Simulation summary

1. In₂Ga₂BAs₅ (R3m), (112̄0) face, thickness t = 6.0 Å: LDA EA 4.54 eV
2. KAuC₂ (potassium gold carbide) (P4/mmm), neutral C-on-Au antisite defect, 32-site supercell: rMS-RPBEl calculated largest Eg near the Fermi energy 0.723 eV, calculated HOMO-LUMO energy gap ΔEHL 0.000 eV
3. Ca-Zn-Ga compound CaZnGa₃ (I4̄m2), (100) face, thickness t = 8.3 Å: HSE06 vacuum work function 3.90 eV
4. Hg₄Po₃Te (Pm3̄m): SCAN (remark: doubtful: it includes the strain energy of another functional's geometry) enthalpy of mixing ΔH_mix from the Fm3̄m end members HgPo and HgTe 3.458 meV per atom
5. Mo₃S₅Se (P3m1): HSE06 calculated largest Eg near the Fermi energy 1.083 eV, calculated HOMO-LUMO energy gap ΔEHL 1.083 eV
6. YTiNbIr2 (I-4m2), (100) surface, 8.6 Å film: LDA (remark: doubtful: it includes the strain energy of another functional's geometry) surface energy 2.15 J/m2
7. BiSb₃Se₄Te₂ (Cm), substitutional S impurity at the Se site (site 2 of 4), substitution level 1/12: HSE06+D3(BJ) (remark: doubtful: it includes the strain energy of another functional's geometry) energy of substitution 0.02 eV
8. Pt-Pd-Al compound Pt₄Pd₃Al (C2/m), substitutional Zn impurity at the Al site, substitution level 1/4: HSE06 energy of substitution 1.62 eV
9. ordered ScTe₀.₅S₀.₅ (P6₃/mmc): PBEsol D(E) averaged from about 0.4 eV below to about 0.4 eV above EF 0.374 states/eV per atom
10. tetragonal hafnia, substitutional vanadium impurity at the Hf site, doped with 12.5% vanadium: PBEsol (remark: doubtful) calculated largest Eg near the Fermi energy 2.261 eV; vs measured: HfO2 (phase not stated): band gap 6.0 eV (gate oxide)
11. Zr-Ir-Sn compound Zr₆IrSn₂ (P6̄2m), substitutional As impurity at the Sn site, substitution level 1/6: r2SCAN+SOC D(E) averaged from about 0.4 eV below to about 0.4 eV above EF 0.891 states/eV per atom
12. Cr₂Ir₃B₅ (chromium iridium boride) (Imm2), neutral vacant Ir site (4-fold site), 50-site supercell: HISS D(E) averaged from about 0.4 eV below to about 0.4 eV above EF 0.323 states/eV per atom
13. Ca₄YSe₅ (calcium yttrium selenide) (I4/m), (100) face, thickness t = 9.2 Å: HSE06 (remark: doubtful) vacuum work function 2.09 eV
14. SrZnSi (P63/mmc), (11-20) surface, 6.4 Å film: r2SCAN mean NN distance 2.637 angstrom, film thickness t from the outermost nuclear positions 4.518 angstrom, min. internuclear distance 2.338 angstrom
15. strontium dialuminate (C2/c), substitutional P impurity at the O site (site 4 of 4), substitution level 1/14: PBEsol net μ_spin per cell 1 μ_B, largest local spin magnetic moment μ_spin 0.367 μ_B
16. Hf-Ti-Au-Cu compound HfTiAuCu (P4mm), (110) face, thickness t = 11.6 Å: PBEsol vacuum work function 4.41 eV